Computed values

crystal  space group  theory  result
C8H6ClN3O2S4  P-1  r2SCAN+rVV10  electron density of states mass 9.5 m_e; effective density of conduction states at 300 K 7.4e+20 per cm³; distance to the next conduction band 0.09 eV; hole mass 20 m_e; hole density of states mass 13 m_e; effective density of valence states at 300 K 1.1e+21 per cm³
C16H13N3O4  P-1, #2  r2SCAN+rVV10 shifted to the HSE06 gap  refractive index at long wavelengths 1.82; electronic permittivity 3.30; refractive index at 589 nm 1.88; birefringence at long wavelengths 0.325; birefringence at 589 nm 0.399; onset of direct absorption at 1 per μm 2.69 eV
Zn3In2Te6  R3, #146  HSE06  theoretical least direct gap 1.56 eV; theoretical band gap with spin-orbit coupling 1.25 eV; theoretical least direct gap with spin-orbit coupling 1.25 eV
Tm4Ir7Ge6  Im-3m, #229  r2SCAN  states at the Fermi level per eV per atom of its element (Tm 5d) 0.33; states at the Fermi level per eV per atom of its element (Ir 5d) 0.36; states at the Fermi level per eV per atom of its element (Ge 4s) 0.008; states at the Fermi level per eV per atom of its element (Ge 4p) 0.11